formula & space group & case & theory & remark & result \\
\hline
(110)-oriented tetragonal Y2ZrAs3 surface & I4/mmm, #139 & 11.2 Å thick layer & DFT-HSE06 & - & workfunction 3.47 eV \\
orthorhombic La2Cu2O5 & Pbam, #55 & point defect As_{Cu}, site fraction 1/8 & optB88-vdW & doubtful: it includes the strain energy of another functional's geometry & substitution energy E_sub 0.02 eV \\
Ba2YMoO6 & Fm-3m & - & vdW-DF3-opt1 & - & average DOS within approximately ±0.4 eV of the Fermi level 0.371 states/eV per atom \\
tetragonal Ti5AlPb2 & I4/mcm, #140 & - & DFT-r2SCAN & - & E_f -0.24 eV/atom \\
tetragonal In7AsSb6 & I-4m2, #119 & neutral point defect As_{In} (site 2 of 4), 28-atom supercell, referenced to the pure elements & PET-OMAD-S (machine-learned potential) & - & formation enthalpy 1.09 eV \\
tetragonal CaNi2SiAs & I4mm, #107 & - & DFT-PBEsol & - & lowest Γ-point phonon frequency excluding acoustic modes (imaginary reported as negative) 105.0 cm⁻¹ \\
Ga2NAs & R3m & (11-20) surface, 3.6 Å film & DFT (LDA) & - & ionization potential 5.68 eV \\
tetragonal lutetium tantalate & I41/a, #88 & - & revTPSS & doubtful: it includes the strain energy of another functional's geometry & E_f -3.22 eV/atom \\
CoNi2AgAl4 & P4/mmm & neutral Ag vacancy, 32-atom cell & DFT (LDA) & doubtful & M_tot per cell 2.448 Bohr magnetons \\
rhombohedral In2Ga2S3Se3 & R3, #146 & neutral point defect Vac_{S}, 40-atom supercell, referenced to the pure elements & DFT-PBEsol & - & formation enthalpy 2.29 eV \\
cubic Ti4Cu2O & Fd-3m, #227 & - & DFT-HSE06 & - & average DOS within approximately ±0.4 eV of the Fermi level 0.336 states/eV per atom; spin polarization near the Fermi level -11.07 %; highest spin moment of any atom 0.489 Bohr magnetons \\
monoclinic IrSnSe4 & C2/m, #12 & point defect Cl_{Se} (next to 1 Ir and 2 Sn), site fraction 1/24 & optB88-vdW & - & average DOS within approximately ±0.4 eV of the Fermi level 0.556 states/eV per atom \\
(100)-oriented orthorhombic TiNi2Cu surface & Pmmn, #59 & 8.3 Å thick layer & DFT-PBEsol & - & workfunction 4.70 eV \\
orthorhombic Hf2Ga2Al & Fdd2, #43 & - & HSE12s & - & average DOS within approximately ±0.4 eV of the Fermi level 0.400 states/eV per atom \\
(100)-oriented tetragonal Mg4RhCu surface & I422, #97 & 9.5 Å thick layer & DFT-r2SCAN & - & theoretical bandgap energy 0.00 eV \\
CaPb2O2Cl2 & - & point defect Sb_{Pb} in a sheet, site fraction 1/10 & TASK & - & M_tot per cell 1 Bohr magnetons; highest spin moment of any atom 0.333 Bohr magnetons \\
hexagonal RhZn2Ga & P63/mmc, #194 & - & DFT-r2SCAN & - & a-axis length 4.184 Å; lattice constant c 7.972 Å; mass density 8.337 g/cm3; average nearest-neighbor distance 2.505 Å; shortest interatomic contact 2.416 Å \\
mitrofanovite Pt3Te4 & R-3m, #166 & point defect Ir_{Pt} (next to 3 Pt and 3 Te), 8.33% Ir doping & DFT-PBEsol & - & average DOS within approximately ±0.4 eV of the Fermi level 0.353 states/eV per atom \\
tetragonal Ag4CuIn & P4/mmm, #123 & point defect Mg_{Ag} (13-fold site), site fraction 1/16 & DFT-r2SCAN & doubtful & average DOS within approximately ±0.4 eV of the Fermi level 0.301 states/eV per atom \\
hexagonal BaPd2Ga & P63/mmc, #194 & - & PET-OMat-S (machine-learned potential) & - & bulk modulus K 50 GPa \\
Ag2HgSiS4 & Pmn21 & Sb substituting for Hg, 1 in 4 & DFT-r2SCAN & - & a-axis length 7.979 Å; b-axis length 6.857 Å; lattice constant c 6.622 Å; average distance from the dopant site to its 4 nearest neighbors 2.820 Å; relative variation of the volume per atom 1.177 % \\
orthorhombic LaCo5P3 & Cmcm, #63 & point defect Cl_{P} (6-fold site), site fraction 1/12 & DFT-HSE06 & - & average DOS within approximately ±0.4 eV of the Fermi level 0.331 states/eV per atom \\
orthorhombic ScAgGa & Immm, #71 & - & DFT-PBEsol & - & cell volume per atom 17.9 A^3/atom \\
HfSnSSe3 & - & neutral Se vacancy (site 3 of 3) in a sheet, 24-atom cell & DFT-HSE06 & - & thickness t measured between outermost atomic centres 3.415 Å; average outward displacement of the defect's nearest neighbors 0.208 Å; displacement d_max of the most displaced host atom 0.569 Å \\
rhombohedral Zn3Ga2Se6 & R3, #146 & point defect As_{Se} (site 1 of 4), site fraction 1/18 & r2SCAN+SOC & doubtful: it includes the strain energy of another functional's geometry & substitution energy E_sub 1.88 eV \\
monoclinic Ga3SiCPN2 & Pm, #6 & - & B3LYP & - & theoretical bandgap energy 1.93 eV \\
Hf2ZrRh & P4/mmm & neutral Zr interstitial, 32-atom cell, from the pure elements & vdW-DF-cx & doubtful: it includes the strain energy of another functional's geometry & formation enthalpy 3.45 eV \\
Ni5SiSe2 & I4/mmm & - & r2SCAN+D3(BJ) & - & cell volume per atom 13.7 A^3/atom \\
tetragonal CaLa2Zn3 & P4/mmm, #123 & - & DFT-PBEsol & - & cell volume per atom 24.7 A^3/atom \\
SrRh2Ga2 & P4/nmm & (100) surface, 8.7 Å film & DFT-HSE06 & - & workfunction 3.63 eV \\
monoclinic Ba2CaAlGaP4 & Cm, #8 & - & DFT-PBEsol & - & excess enthalpy over a mechanical mixture of C2/m Ba2CaAl2P4 and C2/m Ba2CaGa2P4 0.899 meV/atom \\
(110)-oriented tetragonal Zr4NbZn5 surface & P4/mmm, #123 & 9.5 Å thick layer & r2SCAN+SOC & doubtful: it includes the strain energy of another functional's geometry & E_surf 1.74 J/m^2 \\